Task: estimate the r²SCAN result for the vacancy–H complex (V_O–H_i) in sinoite (Si2N2O) (ground-state configuration in each charge state) (remark: not checked against measurements).
Answer: defect relaxation volume in charge state -2 at E_F = E_VBM 2.9 Å^3 and relaxation volume at charge -2, Fermi level at the bottom of the conduction band -18.4 Å^3